Within HSE06 on r²SCAN+rVV10 geometries, a 4-layer stack of WS2 in AbA CaC BcB CbC stacking (sites lettered from the bottom, anions in capitals) (remark: not checked against measurements) is found to have a ΔV (electrostatic potential averaged over atomic sites, layer 2 − layer 1, counted from the bottom) of 54.4 mV, a ΔV (electrostatic potential averaged over atomic sites, layer 3 − layer 2, counted from the bottom) of 48.9 mV and a ΔV (electrostatic potential averaged over atomic sites, layer 4 − layer 3, counted from the bottom) of -6.1 mV.

Within HSE06 on r²SCAN+rVV10 geometries, a 5-layer stack of BN in Ab Bc Cb Ac Cb stacking (stacking listed bottom to top, anions in uppercase) (remark: not checked against measurements) is found to have a ΔV (electrostatic potential averaged over atomic sites, layer 2 − layer 1, counted from the bottom) of 132.2 mV, a ΔV (electrostatic potential averaged over atomic sites, layer 3 − layer 2, counted from the bottom) of 0.8 mV, a ΔV (electrostatic potential averaged over atomic sites, layer 4 − layer 3, counted from the bottom) of -114.7 mV and a ΔV (electrostatic potential averaged over atomic sites, layer 5 − layer 4, counted from the bottom) of 88.8 mV.

a 5-layer stack of WSe2 in AbA CaC AbA BcB CbC stacking (stacking listed bottom to top, anions in uppercase) was studied in LDA (remark: not checked against measurements), where its ΔV (electrostatic potential averaged over atomic sites, layer 2 − layer 1, counted from the bottom) equals 75.8 mV, its ΔV (electrostatic potential averaged over atomic sites, layer 3 − layer 2, counted from the bottom) equals -63.5 mV, its ΔV (electrostatic potential averaged over atomic sites, layer 4 − layer 3, counted from the bottom) equals -64.0 mV and its ΔV (electrostatic potential averaged over atomic sites, layer 5 − layer 4, counted from the bottom) equals -14.4 mV.

Within rev-vdW-DF2 with spin-orbit coupling, a 5-layer stack of MoS2 in AbA BcB CbC BcB CbC stacking (stacking listed bottom to top, anions in uppercase) (remark: not checked against measurements) is found to have a ΔV (electrostatic potential averaged over atomic sites, layer 2 − layer 1, counted from the bottom) of -53.0 mV, a ΔV (electrostatic potential averaged over atomic sites, layer 3 − layer 2, counted from the bottom) of -1.6 mV, a ΔV (electrostatic potential averaged over atomic sites, layer 4 − layer 3, counted from the bottom) of -0.1 mV and a ΔV (electrostatic potential averaged over atomic sites, layer 5 − layer 4, counted from the bottom) of -8.7 mV.

AbA-BcB-AbA-BcB-AbA-stacked 5-layer MoSe2 (stacking listed bottom to top, anions in uppercase) was studied in LDA (remark: not checked against measurements), where its ΔV (electrostatic potential averaged over atomic sites, layer 2 − layer 1, counted from the bottom) equals -49.9 mV, its ΔV (electrostatic potential averaged over atomic sites, layer 3 − layer 2, counted from the bottom) equals 61.4 mV, its ΔV (electrostatic potential averaged over atomic sites, layer 4 − layer 3, counted from the bottom) equals -61.4 mV and its ΔV (electrostatic potential averaged over atomic sites, layer 5 − layer 4, counted from the bottom) equals 49.9 mV.